DFT results

r2SCAN meta-GGA gives Sr8Mg (I4/mmm) a ρλ figure of merit along the worst transport axis of 33.8 ×10⁻¹⁶ Ω m².